Calculated properties

1. MgRh3B (Amm2), neutral vacant magnesium site, 30-atom cell: GGA-PBEsol electronic density of states near the Fermi level (within about 0.4 eV) 0.690 states/eV per atom
2. CrMn5 (Amm2): BEEF-vdW electronic density of states near the Fermi level (within about 0.4 eV) 1.584 states/eV per atom
3. Ti3TaC2As2 (P3m1), nitrogen incorporated on the carbon sublattice (next to 6 Ti), 1 in 8: r²SCAN electronic density of states near the Fermi level (within about 0.4 eV) 0.409 states/eV per atom
4. BaFeCoP2 (I-4m2), neutral antisite cobalt on the iron sublattice, 25-atom cell: GGA-PBEsol electronic density of states near the Fermi level (within about 0.4 eV) 0.611 states/eV per atom
5. La8PtPd5 (I-4), nickel incorporated on the palladium sublattice (site 1 of 2), 1 in 10: GGA-PBEsol electronic density of states near the Fermi level (within about 0.4 eV) 0.983 states/eV per atom
6. TiAl3-type Pd3In (I4/mmm), platinum incorporated on the indium sublattice, 1 in 8: BEEF-vdW electronic density of states near the Fermi level (within about 0.4 eV) 0.741 states/eV per atom
7. Zr2S (P-3m1), chlorine incorporated on the sulfur sublattice, 1 in 9: r²SCAN+SOC electronic density of states near the Fermi level (within about 0.4 eV) 0.445 states/eV per atom
8. SrPd4Si (Pmma): GGA-PBEsol electronic density of states near the Fermi level (within about 0.4 eV) 0.345 states/eV per atom
9. NiCuAl4 (P-3m1): LDA electronic density of states near the Fermi level (within about 0.4 eV) 0.392 states/eV per atom
10. La2ScPd4Sb3 (P-4m2), silver incorporated on the palladium sublattice (site 2 of 3), 6.25% Ag: HSE06 electronic density of states near the Fermi level (within about 0.4 eV) 0.365 states/eV per atom
11. Ca2Ir4ZnGa3 (P-4m2), aluminum incorporated on the gallium sublattice (5-fold site), 6.67% Al: HSE06 electronic density of states near the Fermi level (within about 0.4 eV) 0.281 states/eV per atom
12. Nb6Si5 (C2/c), Ta substituting for Nb (8-fold site), 1 in 24: HSE06 electronic density of states near the Fermi level (within about 0.4 eV) 0.403 states/eV per atom
13. TiAl2 (I41/amd), magnesium incorporated on the titanium sublattice, 25% Mg: revTPSS electronic density of states near the Fermi level (within about 0.4 eV) 0.428 states/eV per atom
14. Ni6In2C (P4/mmm), neutral nitrogen interstitial, 36-atom cell: r²SCAN (remark: doubtful: the cell's symmetry or starting geometry may have kept it from a lower structure) electronic density of states near the Fermi level (within about 0.4 eV) 0.600 states/eV per atom
15. YRuSi (P4/nmm), neutral ruthenium self-interstitial, 24-atom cell: GGA-PBEsol electronic density of states near the Fermi level (within about 0.4 eV) 0.650 states/eV per atom
16. NbCo (Pmma): HSE06 electronic density of states near the Fermi level (within about 0.4 eV) 0.709 states/eV per atom